First-principles data

We ran PBE+U on Gd2Rh5C4 (Fmmm) and found that its total magnetic moment per atom is 1.37 μ_B/atom.